Relaxed structures from a DFT study of Cd on Al's site at the Al core of the 90° Shockley partial in AlSb (F-43m)

They can include metastable forms and reference structures, such as a clean host or a free molecule. Learned potentials proposed many of the starting structures, and made any amorphous part.

The defect in the dipole's cell (Al287CdSb288, charge -1), relaxed in r2SCAN:
576
Lattice="21.3824 -21.4636 0.0156 23.9224 21.4636 -0.0279 0 0 17.4789" pbc="T T T"
Sb 22.264 -18.341 0.038
Al 24.754 -17.429 0.041
Sb 17.073 -14.763 0.029
Sb 24.633 -14.756 0.025
Al 19.596 -13.862 0.029
Al 27.112 -13.813 0.016
Sb 11.96 -11.199 0.031
Sb 19.564 -11.179 0.017
Sb 27.073 -11.158 0.005
Al 14.5 -10.291 0.008
Al 22.088 -10.283 0.013
Sb 22.124 -7.604 0.005
Al 32.089 -6.824 0.015
Al 24.645 -6.695 0.001
Al 9.439 -6.62 0.028
Sb 32.123 -4.194 0.012
Sb 39.443 -4.056 0.042
Sb 9.423 -3.904 0.031
Al 4.216 -3.118 0.037
Sb 34.189 -0.655 0.006
Sb 41.578 -0.46 0.028
Sb 38.583 3.072 0.029
Sb 8.304 3.224 0.011
Al 25.555 4.037 -0.008
Al 41.099 4.017 0.017
Sb 33.33 6.606 0.021
Sb 18.138 6.669 -0.01
Sb 25.686 6.717 -0.004
Al 35.871 7.548 0.014
Al 20.652 7.584 -0.012
Al 28.233 7.602 0.003
Sb 20.708 10.262 -0.003
Sb 28.285 10.293 0.003
Al 15.723 11.155 0.013
Al 23.218 11.177 -0.006
Al 30.825 11.192 0.017
Sb 15.689 13.81 0.047
Sb 23.197 13.857 -0.004
Sb 30.828 13.897 0.006
Al 18.168 14.743 0.009
Al 25.712 14.758 -0.002
Sb 25.619 17.438 -0.003
Al 20.532 18.335 0.007
Al 34.582 -3.253 0.086
Sb 3.86 -0.446 0.133
Al 39 0.387 0.133
Al 1.285 0.457 0.053
Al 8.86 0.611 0.138
Al 33.313 3.883 0.052
Cd 11.577 0.659 2.037
Al 13.27 -6.654 2.145
Sb 13.332 -3.958 2.085
Al 15.931 -3.103 2.149
Sb 16.217 -0.43 2.079
Al 18.813 0.442 2.124
Al 26.412 0.47 2.13
Al 9.471 7.686 2.139
Sb 18.499 -18.334 2.215
Al 21.003 -17.428 2.22
Sb 20.878 -14.753 2.209
Sb 28.368 -14.687 2.192
Al 15.755 -13.909 2.213
Al 23.385 -13.855 2.208
Sb 15.755 -11.205 2.201
Sb 23.343 -11.18 2.195
Sb 30.828 -11.135 2.169
Al 10.695 -10.259 2.217
Al 18.291 -10.293 2.203
Al 25.847 -10.268 2.195
Al 33.359 -10.336 2.18
Sb 33.348 -7.699 2.179
Sb 18.334 -7.603 2.201
Sb 25.873 -7.599 2.185
Sb 10.714 -7.541 2.215
Al 35.819 -6.753 2.243
Al 20.875 -6.709 2.191
Al 28.383 -6.707 2.177
Sb 5.561 -3.972 2.221
Sb 21.001 -4.028 2.19
Sb 28.48 -4.038 2.172
Al 30.994 -3.168 2.173
Al 23.544 -3.114 2.177
Al 38.23 -3.054 2.219
Al 8.106 -3.029 2.25
Sb 31.322 -0.5 2.158
Sb 37.588 -0.475 2.213
Sb 23.852 -0.445 2.172
Al 42.836 0.461 2.179
Sb 4.625 3.13 2.21
Sb 19.218 3.1 2.158
Sb 26.817 3.13 2.168
Sb 11.794 3.397 2.159
Al 37.202 3.868 2.213
Al 21.751 4.018 2.162
Al 29.415 3.985 2.17
Al 7.066 4.124 2.203
Al 14.322 4.101 2.171
Sb 37.14 6.594 2.193
Sb 21.899 6.695 2.171
Sb 29.5 6.678 2.181
Sb 14.431 6.755 2.171
Al 32.067 7.533 2.212
Al 16.939 7.603 2.177
Al 24.424 7.611 2.174
Sb 32.094 10.25 2.198
Sb 16.967 10.262 2.188
Sb 24.483 10.293 2.179
Al 19.464 11.17 2.179
Al 27.011 11.197 2.182
Sb 19.431 13.839 2.18
Sb 27.006 13.884 2.183
Al 21.926 14.747 2.179
Al 29.537 14.798 2.19
Sb 21.82 17.417 2.174
Al 24.311 18.325 2.176
Sb 23.985 20.999 2.188
Sb 35.793 -4.097 2.293
Al 5.199 0.494 2.269
Sb 34.572 2.974 2.268
Al 33.941 0.337 2.425
Sb 7.885 -0.33 2.452
Sb 12.702 -0.528 4.24
Al 39.083 0.41 4.196
Sb 32.098 -4.245 4.336
Al 12.138 -3.116 4.341
Sb 27.56 -0.45 4.338
Al 30.079 0.439 4.272
Al 22.591 0.461 4.347
Sb 15.513 3.107 4.327
Sb 22.993 3.123 4.344
Al 25.548 4.032 4.343
Sb 22.268 -18.339 4.403
Al 24.759 -17.429 4.415
Sb 17.083 -14.765 4.39
Sb 24.636 -14.758 4.393
Al 19.604 -13.865 4.391
Al 27.125 -13.841 4.395
Sb 11.96 -11.206 4.396
Sb 19.572 -11.186 4.381
Sb 27.078 -11.179 4.378
Al 14.49 -10.265 4.379
Al 22.093 -10.286 4.379
Al 29.578 -10.294 4.362
Sb 14.514 -7.556 4.363
Sb 22.13 -7.61 4.369
Sb 29.575 -7.647 4.361
Al 32.101 -6.872 4.358
Al 17.067 -6.669 4.376
Al 24.647 -6.696 4.367
Al 9.45 -6.587 4.409
Sb 39.485 -4.061 4.362
Sb 17.157 -3.974 4.378
Sb 24.769 -4.023 4.358
Sb 9.473 -3.858 4.432
Al 4.185 -3.129 4.392
Al 19.739 -3.113 4.363
Al 27.292 -3.12 4.352
Sb 3.855 -0.451 4.386
Sb 41.646 -0.457 4.361
Sb 20.001 -0.439 4.362
Al 15.185 0.432 4.38
Al 1.306 0.461 4.371
Sb 30.662 3.076 4.379
Sb 38.602 3.079 4.376
Sb 8.22 3.288 4.423
Al 33.313 3.873 4.45
Al 18.023 4.006 4.353
Al 41.115 4.02 4.366
Al 10.666 4.27 4.382
Sb 33.327 6.597 4.418
Sb 18.153 6.681 4.358
Sb 25.684 6.714 4.354
Sb 10.691 6.895 4.352
Al 35.873 7.54 4.377
Al 20.662 7.588 4.358
Al 28.23 7.603 4.356
Al 13.219 7.658 4.359
Sb 13.221 10.302 4.363
Sb 20.71 10.262 4.358
Sb 28.285 10.295 4.364
Al 15.731 11.155 4.37
Al 23.218 11.175 4.364
Al 30.826 11.199 4.371
Sb 15.709 13.806 4.382
Sb 23.191 13.851 4.362
Sb 30.838 13.907 4.373
Al 18.188 14.739 4.364
Al 25.703 14.75 4.365
Sb 25.598 17.427 4.361
Al 20.57 18.335 4.36
Al 34.534 -3.299 4.513
Al 8.854 0.719 4.818
Sb 34.087 -0.678 5.003
Al 11.162 0.672 5.988
Sb 31.43 -0.647 6.288
Sb 18.35 -7.597 6.543
Al 20.886 -6.702 6.548
Al 28.383 -6.725 6.547
Sb 28.465 -4.063 6.54
Sb 21.014 -4.024 6.531
Al 30.99 -3.269 6.51
Al 38.259 -3.165 6.547
Al 23.554 -3.109 6.538
Sb 38.029 -0.481 6.461
Sb 23.861 -0.441 6.516
Al 26.4 0.486 6.521
Al 42.875 0.464 6.531
Sb 19.248 3.106 6.536
Sb 26.795 3.145 6.535
Sb 11.895 3.212 6.473
Al 21.774 4.018 6.535
Al 29.375 4.02 6.53
Al 14.388 4.068 6.526
Sb 14.434 6.729 6.528
Sb 21.908 6.697 6.542
Sb 29.483 6.704 6.549
Al 16.94 7.602 6.542
Al 24.43 7.6 6.543
Al 9.454 7.701 6.548
Sb 24.476 10.279 6.548
Al 19.471 11.159 6.543
Sb 19.444 13.824 6.535
Al 21.936 14.75 6.549
Sb 21.835 17.423 6.544
Sb 18.485 -18.339 6.584
Al 20.996 -17.438 6.59
Sb 20.874 -14.761 6.579
Sb 28.355 -14.694 6.6
Al 15.803 -13.865 6.573
Al 23.382 -13.861 6.58
Sb 15.777 -11.176 6.558
Sb 23.341 -11.185 6.566
Sb 30.823 -11.118 6.561
Al 10.694 -10.267 6.58
Al 18.31 -10.28 6.56
Al 25.845 -10.272 6.56
Al 33.349 -10.307 6.564
Sb 33.349 -7.66 6.566
Sb 10.708 -7.555 6.588
Sb 25.871 -7.604 6.553
Al 35.859 -6.824 6.598
Al 13.264 -6.656 6.577
Sb 35.837 -4.179 6.638
Sb 5.474 -4.042 6.579
Sb 13.322 -3.958 6.59
Al 7.982 -3.083 6.594
Al 15.918 -3.056 6.592
Al 18.798 0.448 6.596
Sb 4.589 3.127 6.599
Al 37.305 3.99 6.57
Al 7.042 4.109 6.626
Sb 37.198 6.681 6.562
Al 32.044 7.567 6.57
Sb 16.968 10.263 6.551
Sb 32.082 10.27 6.562
Al 27.001 11.168 6.551
Sb 26.972 13.849 6.552
Al 29.495 14.744 6.553
Al 24.326 18.334 6.553
Sb 24.048 21.016 6.557
Sb 7.381 -0.46 6.708
Sb 16.192 -0.377 6.716
Al 4.902 0.452 6.65
Sb 34.76 3.06 6.652
Al 35.559 0.474 6.896
Sb 11.108 -0.455 8.43
Sb 27.733 -0.434 8.635
Al 30.343 0.45 8.579
Sb 19.571 -11.181 8.749
Al 22.093 -10.278 8.748
Al 29.593 -10.232 8.74
Sb 14.554 -7.607 8.729
Sb 22.132 -7.598 8.736
Sb 29.624 -7.573 8.739
Al 17.1 -6.709 8.734
Al 24.653 -6.684 8.735
Al 32.148 -6.733 8.745
Sb 32.209 -4.062 8.739
Sb 39.501 -4.115 8.716
Sb 17.232 -4.03 8.716
Sb 24.785 -4.005 8.723
Al 11.799 -3.056 8.656
Al 19.794 -3.129 8.725
Al 27.315 -3.095 8.718
Sb 20.162 -0.466 8.698
Sb 41.71 -0.464 8.734
Al 39.183 0.426 8.655
Al 22.688 0.464 8.712
Sb 23.015 3.131 8.724
Sb 30.691 3.11 8.69
Sb 15.633 3.269 8.724
Al 25.56 4.037 8.729
Al 10.738 4.134 8.67
Al 18.122 4.096 8.724
Sb 25.682 6.713 8.735
Sb 10.705 6.786 8.697
Sb 18.198 6.751 8.728
Al 13.215 7.625 8.712
Al 20.701 7.631 8.73
Al 28.225 7.588 8.743
Al 35.875 7.555 8.743
Sb 13.217 10.272 8.718
Sb 20.725 10.297 8.736
Sb 28.265 10.272 8.743
Al 15.728 11.13 8.743
Al 23.233 11.19 8.736
Sb 30.774 13.847 8.746
Sb 23.196 13.863 8.739
Al 18.2 14.69 8.723
Al 25.708 14.754 8.742
Sb 25.599 17.429 8.745
Al 20.576 18.317 8.733
Sb 22.25 -18.342 8.786
Al 24.736 -17.427 8.791
Sb 17.08 -14.764 8.764
Sb 24.633 -14.75 8.77
Al 19.604 -13.863 8.764
Al 27.113 -13.796 8.767
Sb 11.961 -11.196 8.77
Sb 27.09 -11.133 8.751
Al 14.504 -10.298 8.75
Al 9.373 -6.691 8.772
Sb 9.283 -4.009 8.785
Al 4.187 -3.13 8.783
Al 1.278 0.454 8.822
Sb 8.303 3.124 8.757
Sb 38.601 3.074 8.763
Al 33.313 3.934 8.774
Al 41.124 4.019 8.752
Sb 33.325 6.641 8.751
Al 30.8 11.159 8.751
Sb 15.71 13.781 8.771
Al 34.743 -3.282 8.878
Sb 3.819 -0.461 8.89
Al 8.629 0.431 8.875
Al 15.075 0.681 9
Sb 35.296 -0.672 9.34
Al 12.743 0.687 10.157
Sb 37.883 -0.659 10.715
Sb 13.339 -3.915 10.769
Sb 31.324 -0.481 10.843
Sb 11.938 3.19 10.821
Sb 28.362 -14.714 10.928
Al 15.76 -13.918 10.948
Sb 15.762 -11.218 10.936
Sb 23.345 -11.173 10.934
Sb 30.822 -11.145 10.908
Al 18.298 -10.302 10.935
Al 25.848 -10.253 10.933
Al 33.346 -10.333 10.913
Sb 33.339 -7.692 10.918
Sb 18.349 -7.613 10.925
Sb 25.882 -7.581 10.921
Sb 10.718 -7.537 10.948
Al 20.886 -6.708 10.923
Al 28.393 -6.679 10.916
Al 13.272 -6.624 10.866
Sb 21.028 -4.027 10.914
Sb 28.5 -4.009 10.909
Al 38.279 -3.298 10.923
Al 31.025 -3.155 10.923
Al 15.979 -3.082 10.875
Al 23.57 -3.105 10.91
Sb 16.558 -0.459 10.901
Sb 23.928 -0.438 10.89
Al 19.044 0.45 10.912
Al 26.504 0.466 10.861
Sb 19.289 3.125 10.908
Sb 26.831 3.134 10.905
Al 37.187 3.876 10.934
Al 21.8 4.038 10.916
Al 29.425 3.978 10.92
Al 7.058 4.087 10.903
Al 14.384 4.166 10.879
Sb 37.137 6.599 10.925
Sb 21.921 6.714 10.918
Sb 29.505 6.675 10.921
Sb 14.454 6.804 10.913
Al 16.967 7.623 10.917
Al 24.44 7.616 10.922
Al 9.462 7.672 10.867
Sb 16.979 10.275 10.93
Sb 24.483 10.295 10.926
Sb 32.093 10.262 10.936
Al 19.476 11.177 10.925
Al 27.009 11.187 10.929
Sb 19.437 13.843 10.931
Sb 26.987 13.87 10.932
Al 21.932 14.748 10.928
Al 29.513 14.772 10.938
Sb 21.82 17.419 10.93
Al 24.311 18.328 10.933
Sb 18.498 -18.333 10.964
Al 21.005 -17.427 10.971
Sb 20.876 -14.752 10.952
Al 23.383 -13.85 10.95
Al 10.7 -10.253 10.957
Al 35.847 -6.871 10.997
Sb 5.509 -4.006 10.973
Al 8.031 -3.055 11.009
Al 42.834 0.466 10.951
Sb 34.533 3.045 11.005
Sb 4.607 3.116 10.952
Al 32.063 7.552 10.952
Sb 23.987 21.003 10.973
Sb 35.825 -4.234 11.08
Al 5.114 0.463 11.054
Sb 7.703 -0.383 11.223
Al 33.814 0.45 11.213
Sb 12.815 -0.418 12.648
Al 12.19 -3.017 13.008
Al 15.306 0.426 13.048
Sb 15.545 3.116 13.039
Al 10.715 4.167 13.002
Sb 10.712 6.814 13.033
Sb 17.07 -14.776 13.133
Sb 24.632 -14.758 13.135
Al 19.596 -13.872 13.133
Al 27.121 -13.84 13.119
Sb 11.965 -11.2 13.134
Sb 19.569 -11.19 13.121
Sb 27.076 -11.175 13.112
Al 14.497 -10.268 13.106
Al 22.09 -10.286 13.118
Al 29.574 -10.28 13.092
Sb 14.53 -7.563 13.068
Sb 22.133 -7.607 13.107
Sb 29.575 -7.631 13.098
Al 32.099 -6.846 13.101
Al 17.089 -6.695 13.103
Al 24.65 -6.688 13.105
Al 9.47 -6.561 13.138
Sb 32.113 -4.213 13.094
Sb 17.206 -4.01 13.082
Sb 24.783 -4.013 13.097
Sb 9.514 -3.824 13.144
Al 19.782 -3.121 13.094
Al 27.307 -3.1 13.098
Sb 20.161 -0.458 13.136
Sb 41.514 -0.462 13.062
Sb 27.636 -0.437 13.093
Al 30.2 0.406 13.091
Al 38.912 0.432 13.056
Al 22.712 0.459 13.102
Sb 23.024 3.13 13.102
Sb 30.673 3.074 13.13
Sb 38.562 3.098 13.111
Sb 8.244 3.253 13.114
Al 18.045 4.019 13.082
Al 25.574 4.033 13.097
Al 41.104 4.006 13.109
Sb 18.167 6.692 13.101
Sb 25.699 6.716 13.102
Al 35.875 7.548 13.119
Al 20.673 7.601 13.102
Al 28.245 7.603 13.104
Al 13.212 7.664 13.086
Sb 13.21 10.305 13.097
Sb 20.711 10.275 13.111
Sb 28.296 10.297 13.108
Al 15.733 11.121 13.124
Al 23.22 11.181 13.111
Al 30.836 11.21 13.117
Sb 23.188 13.858 13.117
Sb 30.854 13.921 13.112
Al 18.185 14.713 13.125
Al 25.701 14.753 13.117
Sb 25.592 17.43 13.121
Al 20.551 18.334 13.108
Sb 22.268 -18.34 13.156
Al 24.76 -17.43 13.152
Sb 39.478 -4.085 13.16
Al 34.565 -3.284 13.235
Al 4.181 -3.128 13.154
Sb 3.853 -0.451 13.218
Al 1.293 0.457 13.177
Al 33.294 3.931 13.205
Sb 33.321 6.638 13.16
Sb 15.715 13.763 13.16
Al 8.885 0.676 13.453
Sb 34.136 -0.67 13.583
Al 11.274 0.716 14.469
Sb 13.374 -3.969 15.24
Sb 31.486 -0.64 15.194
Sb 11.872 3.242 15.183
Al 14.366 4.079 15.206
Al 9.47 7.681 15.222
Sb 18.468 -18.343 15.33
Al 20.985 -17.442 15.333
Sb 20.863 -14.764 15.323
Sb 28.364 -14.687 15.318
Al 15.8 -13.861 15.317
Al 23.374 -13.863 15.318
Sb 15.776 -11.171 15.295
Sb 23.333 -11.187 15.306
Sb 30.823 -11.137 15.271
Al 10.701 -10.257 15.322
Al 18.31 -10.283 15.303
Al 25.839 -10.274 15.295
Al 33.344 -10.313 15.298
Sb 33.329 -7.674 15.305
Sb 18.352 -7.601 15.288
Sb 25.863 -7.605 15.291
Sb 10.726 -7.539 15.317
Al 35.834 -6.825 15.345
Al 13.287 -6.664 15.273
Al 20.889 -6.707 15.291
Al 28.374 -6.719 15.287
Sb 28.46 -4.055 15.287
Sb 5.529 -4.011 15.321
Sb 21.021 -4.031 15.28
Al 30.988 -3.259 15.288
Al 38.202 -3.173 15.33
Al 8.059 -3.071 15.33
Al 15.968 -3.119 15.285
Al 23.563 -3.114 15.284
Sb 16.296 -0.451 15.338
Sb 37.934 -0.496 15.319
Sb 23.899 -0.448 15.293
Al 18.878 0.446 15.307
Al 42.743 0.446 15.292
Al 26.434 0.478 15.281
Sb 4.621 3.132 15.329
Sb 19.232 3.108 15.281
Sb 26.811 3.141 15.289
Al 21.768 4.019 15.283
Al 29.393 4.009 15.296
Al 37.279 4.002 15.331
Al 7.068 4.123 15.303
Sb 14.431 6.736 15.256
Sb 21.907 6.697 15.286
Sb 29.494 6.698 15.297
Sb 37.196 6.69 15.304
Al 16.939 7.595 15.284
Al 24.434 7.603 15.286
Al 32.05 7.573 15.332
Sb 16.967 10.255 15.312
Sb 24.485 10.284 15.291
Sb 32.091 10.279 15.309
Al 19.463 11.167 15.297
Al 27.013 11.18 15.293
Sb 19.43 13.836 15.312
Sb 26.996 13.865 15.294
Al 21.921 14.759 15.298
Al 29.525 14.769 15.295
Sb 21.811 17.436 15.302
Al 24.306 18.341 15.303
Sb 23.954 21.015 15.312
Sb 35.786 -4.187 15.392
Al 5.033 0.473 15.428
Sb 34.743 3.086 15.363
Sb 7.586 -0.424 15.515
Al 35.464 0.486 15.519
Sb 12.044 -0.358 16.93
Al 12.009 -3.032 17.37
Sb 27.677 -0.44 17.436
Al 30.281 0.405 17.381
Al 14.852 0.503 17.391
Sb 15.439 3.133 17.44
Al 10.732 4.225 17.385
Sb 10.703 6.856 17.411
Al 13.228 7.633 17.448
Al 29.578 -10.285 17.464
Sb 14.546 -7.597 17.46
Sb 29.575 -7.637 17.471
Al 17.097 -6.713 17.478
Sb 17.219 -4.034 17.47
Sb 24.771 -4.019 17.474
Al 19.782 -3.139 17.468
Al 27.296 -3.1 17.469
Sb 20.111 -0.472 17.471
Al 22.653 0.459 17.462
Sb 23.003 3.125 17.466
Sb 30.686 3.075 17.455
Al 17.988 3.991 17.459
Sb 13.222 10.278 17.457
